Calculations on the 2H-silicon carbide (10-10) surface (H-passivated thin film, t = 10.7 Å) with PBEsol yield an electron affinity (EA) of 2.36 eV. Calculations on a 2D form of 3R-molybdenum diselenide (2 monolayers) with HSE06@PBE (remark: doubtful) yield an electron affinity (EA) of 3.61 eV. Calculations on the (11-20) surface of wurtzite MgSe (P63mc) (4.2 Å film) with revTPSS yield an electron affinity (EA) of 2.99 eV. Calculations on the orthorhombic ordered Cd0.5Zn0.5Se (010) surface (Pmc2_1) (d_slab = 14.4 Å) with r2SCAN yield an electron affinity (EA) of 4.12 eV. Experimentally, SnO (P4/nmm) has an electron affinity of 3.8 eV (printed film about 4 nm thick, UPS). Calculations on a 2D form of romarchite (tin monoxide) (4 monolayers) with LDA yield an electron affinity (EA) of 4.17 eV. With PBE+D3(BJ), we obtain for a (10-10) thin film of aluminum arsenide (roughly 14 Å in thickness, outermost As sites occupied by N) an electron affinity (EA) of 3.67 eV. Calculations on the orthorhombic Zn2BeS2Te (010) surface (Imm2) (d_slab = 7.8 Å) with PBE yield an electron affinity (EA) of 3.33 eV. Calculations on the monoclinic Bi3SbSeTe5 (010) surface (Cm) (d_slab = 4.3 Å) with LDA yield an electron affinity (EA) of 3.84 eV. Experimentally, GeTe (R3m) has an electron affinity of 4.2 eV (2e+20 carriers per cm³, from Al-Al2O3-GeTe junction, tunnelling). With PBEsol, we obtain for the α-germanium telluride (11-20) surface (R3m) (d_slab = 4.2 Å) an electron affinity (EA) of 3.95 eV. Calculations on the (001) surface of Sc2AlN3 (Immm) (18.5 Å film) with PBE yield an electron affinity (EA) of 2.66 eV. When BN (cubic, F-43m) is measured, the electron affinity is -0.3 eV. With HSE06, we obtain for a 2D form of hexagonal boron nitride (P-6m2) (1-layer) an electron affinity (EA) of 1.00 eV. Calculations on the hexagonal-diamond germanium (11-20) surface (H-passivated thin film, t = 6.0 Å) with PBEsol yield an electron affinity (EA) of 3.07 eV. Experiment gives SrTiO3 (Pm-3m) an electron affinity of 3.9 eV. Calculations on the antiferrodistortive strontium titanate (100) surface (d_slab = 8.3 Å) with HSE03 yield an electron affinity (EA) of 3.29 eV. Calculations on a (110) film of InP (about 8 Å thick, with As for the outermost P) with PBE yield an electron affinity (EA) of 3.88 eV. With LDA, we obtain for the trigonal ordered In0.5Al0.5P (11-20) surface (P3m1) (d_slab = 14.0 Å) an electron affinity (EA) of 4.29 eV. With PBE+D4, we obtain for the (0001) surface of GaAlO3 (R-3) (8.9 Å film) an electron affinity (EA) of 3.24 eV.